Cd6Hg2MgZnSe10 (P1, triclinic); DFT-PBE (remark: doubtful: it includes the strain energy of another functional's geometry); mixing energy relative to Cd3HgZnSe5 and Cd3HgMgSe5 in the Cm structure 0.006 meV/atom